DFT results

formula & functional & shortest C–Mo bond length between adsorbate and surface [angstrom] & shortest H–Mo bond length between adsorbate and surface [angstrom] & shortest O–Mo bond length between adsorbate and surface [angstrom] & longest intra-adsorbate C-H bond length [angstrom] & C–C bond distance in the adsorbate [angstrom] & longest intra-adsorbate C-O bond length [angstrom] \\
\hline
CH$_{2}$C(O)O/Mo(321) adsorption system & rev-vdW-DF2 & 2.38 & 2.10 & 2.00 & 1.14 & 1.49 & 1.33 \\